Calculated properties

interstitial H in amorphous InGaZnO4 (cooled at 3 K/ps), 168-atom sample no. 7 by r²SCAN + transition-state theory (remark: a learned potential made the glass; not checked against measurements) → H/D isotope effect on diffusivity (DH/DD) at 100 °C 2.6, H/D isotope effect on diffusivity (DH/DD) at 200 °C 2.1, H/D isotope effect on diffusivity (DH/DD) at 300 °C 1.9, H/D isotope effect on diffusivity (DH/DD) at 400 °C 1.9
hydrogen interstitial (H_i) in amorphous In-Zn oxide with In:Zn = 1:2, S7 (156-atom structural model) by r²SCAN + transition-state theory (remark: a learned potential made the glass; not checked against measurements) → H/D isotope effect on diffusivity (DH/DD) at 100 °C 5.6, H/D isotope effect on diffusivity (DH/DD) at 200 °C 3.2, H/D isotope effect on diffusivity (DH/DD) at 300 °C 2.5, H/D isotope effect on diffusivity (DH/DD) at 400 °C 2.0
hydrogen interstitial (H_i) in amorphous In-Ga oxide with In:Ga = 3:1, S4 (180-atom structural model) by r²SCAN + transition-state theory (remark: a learned potential made the glass; not checked against measurements) → H/D isotope effect on diffusivity (DH/DD) at 100 °C 4.3, H/D isotope effect on diffusivity (DH/DD) at 200 °C 2.7, H/D isotope effect on diffusivity (DH/DD) at 300 °C 2.1, H/D isotope effect on diffusivity (DH/DD) at 400 °C 1.8
hydrogen interstitial (H_i) in amorphous In-Zn oxide with In:Zn = 1:3, S6 (153-atom structural model) by r²SCAN + transition-state theory (remark: a learned potential made the glass; not checked against measurements) → H/D isotope effect on diffusivity (DH/DD) at 100 °C 1.6, H/D isotope effect on diffusivity (DH/DD) at 200 °C 1.5, H/D isotope effect on diffusivity (DH/DD) at 300 °C 1.4, H/D isotope effect on diffusivity (DH/DD) at 400 °C 1.4